DFT results

At the PBEsol level, Cu2ICl in P-4m2 shows a volume per atom of 22.1 Å³/atom.